| compound | system | functional | d(O_ads–Rh_surf), shortest [Å] | longest O–C bond in the adsorbed species [Å] | d(C–H) in the adsorbate [Å] |
|---|---|---|---|---|---|
| HCOO adsorbate on the Rh(111) slab with a pre-existing adlayer of 1.3 Cp rings/nm² | 1.57 nm² cell | rev-vdW-DF2 | 2.12 | 1.27 | 1.11 |